Calculations on Cu substituting for Co (Cu_Co) in Al5CoTa (P4/mmm) (substitution level 1/4) with DFT (LDA) yield a near-Fermi-level density of states (DOS, window half-width ≈ 0.4 eV) of 0.491 states/eV per atom.
With DFT-r2SCAN, we obtain for the (11-20) surface of NbMoN2 (P63/mmc) (5.8 Å film) a surface formation energy of 2.6 J/m^2.
Calculations on BaHOBr(010) (Pnma) (t_film = 8.6 Å) with DFT-HSE06 yield a calculated E_g of 5.4 eV.
With r2SCAN+D3(BJ), we obtain for neutral antisite S on the Sn sublattice (S_Sn) (site 3 of 4) in SnSSe (P3m1) (pure-element reservoirs, 36-atom supercell) an energy of formation of 2.4 eV.
With DFT-HSE06, we obtain for Sb substituting for Te in K2TeS3 (P21/c) (1 in 4) a calculated widest band gap in the vicinity of the Fermi level of 1.673 eV, a calculated HOMO-LUMO gap of 1.135 eV, a total magnetic moment per cell of 1 Bohr magnetons and a largest single-site spin moment (m_max) of 0.266 Bohr magnetons.
With DFT-r2SCAN, we obtain for a neutral F vacancy defect (Vac_F) (6-fold site) in PdRb2F5 (P4/mmm) (32-site supercell) a mean outward NN displacement Δr around the defect of -0.229 Å and a largest displacement of a host atom of 0.229 Å.
With sX-LDA, we obtain for ordered In0.5GaAl0.5O3(100) (C2/c) (t_film = 9.3 Å) an ionisation energy of 8.5 eV.
With DFT-PBEsol, we obtain for Au4Pd2Sr(100) (I4/mmm) (t_film = 3.5 Å) a calculated E_g of 0.0 eV.